Simulation summary

ZrHfO4 (Cmmm), P substitutional on O, Wyckoff 4g, CN = 1 (Hf) + 2 (Zr), ⟨d⟩ = 2.10 Å, best-case growth for incorporation, μ − μ(element) = 0 eV for P and -3.99 eV for O by r2SCAN with HSE06 band edges (remark: an unsure finite-size correction; the host itself is unstable; the chemical potentials are unsure; not checked against measurements) → defect formation energy of the +7 charge state for E_F at the valence band edge -15.69 eV